Simulation summary

| Formula | Space group | lab value | Theory | Remark | Result |
|---|---|---|---|---|---|
| tetragonal Ca3MgTe4 | No. 123 | - | HSE06 | - | electronic permittivity 6.32; refractive index 2.51; birefringence 0.011; reflectance below the gap 0.186; electronic polarisability 37.3 Å³ per formula unit |
| orthorhombic GaBr2 (gallium(II) bromide) | No. 52 | - | r²SCAN and r²SCAN+rVV10 | - | electronic permittivity 4.01; ionic permittivity 13.4; refractive index 2.00; birefringence 0.093; reflectance below the gap 0.111; electronic polarisability 11.0 Å³ per formula unit |
| monoclinic CaSnP4O12 | No. 15 | - | HSE06 | - | electronic permittivity 2.59; refractive index 1.61; birefringence 0.034; reflectance below the gap 0.055; electronic polarisability 22.4 Å³ per formula unit |
| triclinic BaLaNiNbO6 | No. 1 | - | r²SCAN+U and HSE06 | - | electronic permittivity 4.68; ionic permittivity 26.8; refractive index 2.16; birefringence 0.035; reflectance below the gap 0.135; electronic polarisability 17.2 Å³ per formula unit |
| AgCuVO4 | Pnma | - | HSE06 | - | electronic permittivity 4.73; refractive index 2.17; birefringence 0.052; reflectance below the gap 0.137; electronic polarisability 11.0 Å³ per formula unit |
| monoclinic CsAg(NO3)2 | No. 12 | - | r²SCAN | - | electronic permittivity 2.59; ionic permittivity 4.23; refractive index 1.61; birefringence 0.127; reflectance below the gap 0.055; electronic polarisability 13.0 Å³ per formula unit |
| rhombohedral MgCoF6 | No. 148 | - | HSE06 | - | electronic permittivity 2.62; refractive index 1.62; birefringence 0.012; reflectance below the gap 0.056; electronic polarisability 7.49 Å³ per formula unit |
| Sr6GaN5 | P63/mcm | - | HSE06 | - | electronic permittivity 4.92; refractive index 2.22; birefringence 0.112; reflectance below the gap 0.143; electronic polarisability 33.8 Å³ per formula unit |
| triclinic BaIrO4 | No. 2 | - | HSE06 | - | electronic permittivity 4.33; refractive index 2.08; birefringence 0.547; reflectance below the gap 0.123; electronic polarisability 12.4 Å³ per formula unit |
| ZrF4 | C2/c | refractive index = 1.59 (monoclinic, at 589 nm) | HSE06 | - | electronic permittivity 2.57; refractive index 1.60; birefringence 0.050; reflectance below the gap 0.054; electronic polarisability 5.03 Å³ per formula unit |
| trigonal SrPdCr2O8 | No. 147 | - | r²SCAN and HSE06 | has imaginary modes | electronic permittivity 4.44; refractive index 2.11; birefringence 0.187; reflectance below the gap 0.127; electronic polarisability 22.2 Å³ per formula unit; highest polar longitudinal frequency 1002 cm-1 |
| tetragonal Ba3SiO5 (tribarium silicate) | No. 140 | - | r²SCAN | - | electronic permittivity 3.56; ionic permittivity 19.3; refractive index 1.89; birefringence 0.010; reflectance below the gap 0.094; electronic polarisability 16.5 Å³ per formula unit |